Mg₂Er/6H-SiC(0001) contact | DFT-r2SCAN | specific interfacial energy 0.88 J/m2